Computed values

We ran PET-OMat-S (machine-learned potential) on a neutral Zn-on-Pt antisite defect (Zn_Pt) in tetragonal Pt₂ZnAg (P4/mmm, #123) (pure-element reservoirs, 32-atom supercell) and found that its defect formation enthalpy ΔH_f is -0.50 eV.

We ran DFT-PBE on a neutral vacant Al site (Va_Al) in cubic Ti₂MoAl (Fm3̄m, #225) (pure-element reservoirs, 32-atom supercell) (remark: doubtful: it includes the strain energy of another functional's geometry) and found that its defect formation enthalpy ΔH_f is 2.80 eV.

When a neutral vacant S site (Va_S) in monoclinic LiSbS₂ (C2/c, #15) (pure-element reservoirs, 32-atom supercell) is calculated with SevenNet-0 (machine-learned potential), the defect formation enthalpy ΔH_f is -0.02 eV.

We ran DFT-r2SCAN on a neutral Si-on-Ge antisite defect (Si_Ge) (site 2 of 2) in trigonal GeSi₂C₂Sn (P3m1, #156) (pure-element reservoirs, 36-atom supercell) and found that its defect formation enthalpy ΔH_f is -0.25 eV.

When a neutral Ge-on-Si antisite defect (Ge_Si) in monoclinic GeSiN₂O (Cm, #8) (pure-element reservoirs, 30-atom supercell) is calculated with DFT-PBEsol, the defect formation enthalpy ΔH_f is 2.83 eV.

When a neutral Zr-on-Al antisite in Zr4Al3 (Cmmm) (28-atom cell, Al-rich) is calculated with PET-OMAD-S (machine-learned potential), the defect formation enthalpy ΔH_f is 2.60 eV.

We ran DFT-PBE on a neutral vacant Si site (Va_Si) in beta-Si₃N₄ (P6₃/m, #176) (28-atom supercell, N-rich conditions) and found that its defect formation enthalpy ΔH_f is 8.71 eV.

When a neutral vacant Ti site (Va_Ti) (8-fold site) in trigonal Ti₃Ta₃Ru₄Cu₂ (P3̄m1, #164) (pure-element reservoirs, 36-atom supercell) is calculated with DFT-PBE, the defect formation enthalpy ΔH_f is 2.38 eV.

We ran revTPSS on a neutral N-on-Al antisite defect (N_Al) (next to 1 C and 3 N) in rhombohedral Al₆C₃N₂ (R3̄m, #166) (pure-element reservoirs, 33-atom supercell) (remark: doubtful: it includes the strain energy of another functional's geometry) and found that its defect formation enthalpy ΔH_f is 5.28 eV.

When a neutral vacant Ga site (Va_Ga) (site 1 of 2) in monoclinic Ga₂Al₃P₄As (Cm, #8) (pure-element reservoirs, 30-atom supercell) is calculated with DFT-PBEsol, the defect formation enthalpy ΔH_f is 4.64 eV.

We ran DFT (LDA) on a neutral vacant N site (Va_N) (site 8 of 8) in monoclinic GeSi₅N₈ (Pm, #6) (pure-element reservoirs, 28-atom supercell) and found that its defect formation enthalpy ΔH_f is 5.90 eV.

When a neutral Te-on-Se antisite defect (Te_Se) (site 2 of 2) in monoclinic Ge₄SSe₂Te (Pm, #6) (pure-element reservoirs, 32-atom supercell) is calculated with optB88-vdW (remark: doubtful: it includes the strain energy of another functional's geometry), the defect formation enthalpy ΔH_f is 0.63 eV.

When neutral interstitial vanadium in hexagonal NbVMo₂S₈ (P6̄m2, #187) (pure-element reservoirs, 36-atom supercell) is calculated with SevenNet-0 (machine-learned potential) (remark: doubtful: it includes the strain energy of another functional's geometry), the defect formation enthalpy ΔH_f is -1.15 eV.

We ran DFT-r2SCAN on a neutral vacant Mo site (Va_Mo) in 2H-MoSe₂ (24-atom supercell, Mo-rich conditions) (remark: doubtful: it includes the strain energy of another functional's geometry) and found that its defect formation enthalpy ΔH_f is 5.60 eV.

When a neutral vacant La site (Va_La) in tetragonal LaB₄C₂ (P4/mmm, #123) (pure-element reservoirs, 28-atom supercell) is calculated with DFT-PBEsol (remark: doubtful: it includes the strain energy of another functional's geometry), the defect formation enthalpy ΔH_f is 1.82 eV.

We ran DFT (LDA) on a neutral vacant Nb site (Va_Nb) (next to 6 N) in hexagonal Nb₃CN₂ (P6̄m2, #187) (pure-element reservoirs, 24-atom supercell) (remark: doubtful: it includes the strain energy of another functional's geometry) and found that its defect formation enthalpy ΔH_f is 4.66 eV.

We ran LAK on a neutral vacant Ge site (Va_Ge) in LT-TiPtGe (pure-element reservoirs, 24-atom supercell) (remark: doubtful: it includes the strain energy of another functional's geometry) and found that its defect formation enthalpy ΔH_f is 3.60 eV.

We ran DFT-PBEsol on a neutral Ti interstitial in ZrTiO4 (Pmc21) (24-atom cell, from the pure elements) and found that its defect formation enthalpy ΔH_f is 0.27 eV.

When a neutral Ge vacancy (site 2 of 3) in Ge3Bi2Te6 (Cm) (33-atom cell, from the pure elements) is calculated with PET-MAD-S 1.6 (machine-learned potential) (remark: doubtful: it includes the strain energy of another functional's geometry), the defect formation enthalpy ΔH_f is 0.76 eV.

We ran MACE-MPA-0 (machine-learned potential) on a neutral Sb-on-Ru antisite in marcasite-type RuSb2 (Pnnm) (under -2.4% of biaxial strain in the (001) plane, 24-atom cell, Sb-rich) and found that its defect formation enthalpy ΔH_f is 2.14 eV.

When a neutral vacant As site (Va_As) (site 2 of 5) in triclinic In₂Ga₈As₅Sb₅ (P1, #1) (pure-element reservoirs, 40-atom supercell) is calculated with SevenNet-l3i5 (machine-learned potential), the defect formation enthalpy ΔH_f is 2.21 eV.

We ran SevenNet-0 (machine-learned potential) on a neutral vacant N site (Va_N) in cubic AlN (F4̄3m, #216) (32-atom supercell, N-rich conditions) and found that its defect formation enthalpy ΔH_f is 5.72 eV.

We ran DFT-PBEsol on a neutral N-on-C antisite defect (N_C) in rhombohedral Ti₂CN (R3̄m, #166) (pure-element reservoirs, 28-atom supercell) and found that its defect formation enthalpy ΔH_f is -2.07 eV.

When a neutral Ti-on-Hf antisite (site 2 of 2) in Hf2ZrTiSi8 (Pm) (24-atom cell, from the pure elements) is calculated with DFT (LDA), the defect formation enthalpy ΔH_f is 0.10 eV.

We ran DFT-PBE on a neutral vacant Pb site (Va_Pb) (3-fold site) in triclinic Pb₃SnTi₂O₉ (P1, #1) (pure-element reservoirs, 45-atom supercell) (remark: doubtful: it includes the strain energy of another functional's geometry) and found that its defect formation enthalpy ΔH_f is 3.92 eV.

We ran DFT-PBEsol on a neutral Ga-on-P antisite in Ga2NP (P3m1) (36-atom cell, from the pure elements) and found that its defect formation enthalpy ΔH_f is 1.78 eV.

We ran SevenNet-0 (machine-learned potential) on a neutral Ge interstitial in HfGeSi4N8 (I-4) (28-atom cell, from the pure elements) and found that its defect formation enthalpy ΔH_f is 4.74 eV.

We ran PET-MAD-S 1.6 (machine-learned potential) on a neutral Mo-on-Ta antisite defect (Mo_Ta) (site 2 of 2) in orthorhombic Ta₂TiMoS₈ (Pmm2, #25) (pure-element reservoirs, 24-atom supercell) (remark: doubtful: it includes the strain energy of another functional's geometry) and found that its defect formation enthalpy ΔH_f is 0.51 eV.

When a neutral Al vacancy in GaAlO3 (R32) (40-atom cell, from the pure elements) is calculated with PET-OMat-S+D3(BJ) (machine-learned potential), the defect formation enthalpy ΔH_f is 12.05 eV.

We ran MACE-MPA-0 (machine-learned potential) on a neutral vacant Sn site (Va_Sn) (site 1 of 2) in orthorhombic Sn₃GeO₈ (Immm, #71) (pure-element reservoirs, 24-atom supercell) and found that its defect formation enthalpy ΔH_f is 11.34 eV.

We ran DFT (LDA) on a neutral vacant Li site (Va_Li) (2-fold site) in hexagonal Li₃N (P6/mmm, #191) (32-atom supercell, N-rich conditions) (remark: doubtful: it includes the strain energy of another functional's geometry) and found that its defect formation enthalpy ΔH_f is 2.35 eV.

When a neutral Bi-on-Sb antisite defect (Bi_Sb) in tetragonal Ag₂Li₄BiSb (P4/nmm, #129) (pure-element reservoirs, 32-atom supercell) is calculated with PBE+D3(BJ) (remark: doubtful: it includes the strain energy of another functional's geometry), the defect formation enthalpy ΔH_f is 0.33 eV.